Simulation summary

DD-PBE0 on HSE06 geometries predicts that Ca on Ga's site in wurtzite GaN [P63mc] (charge +1, spin 1, about Cs symmetry, nucleus: Ga with 4 N at 1.92 to 1.96 Å, 1.96 Å from the atom with the most spin, mean of 4 alike) (remark: the isotropic part lacks core polarization) has an isotropic hyperfine parameter a(⁶⁹Ga) of -48.0 MHz and a ⁶⁹Ga anisotropic hyperfine parameter b (A∥ = a + 2b) of 1.21 MHz.